NaCl-type GdBi was studied in r2SCAN+rVV10, where its avg. Bader charge (Gd) equals 1.58 e and its avg. Bader charge (Bi) equals -1.58 e. Within r2SCAN+rVV10, InAlSb₂ [R3m, #160] is found to have an avg. Bader charge (In) of 0.52 e, an avg. Bader charge (Al) of 1.76 e and an avg. Bader charge (Sb) of -1.14 e.